First-principles data

CaFePdGe2 (I-4m2)
functional: DFT-PBEsol
remark: not the ground state
formation energy per atom: -0.52 eV per atom

V2NbAs (Cmcm)
functional: PET-MAD-S 1.6 (machine-learned potential)
remark: without LO-TO splitting
highest phonon wavenumber at q = 0 (without LO–TO splitting): 350 cm-1

SnCoBr6 (R-3)
functional: DFT-r2SCAN
calculated electronic band gap: 1.18 eV

GaAgSc (P-6m2)
functional: DFT-HSE06
remark: doubtful: it includes the strain energy of another functional's geometry
formation energy per atom: -0.48 eV per atom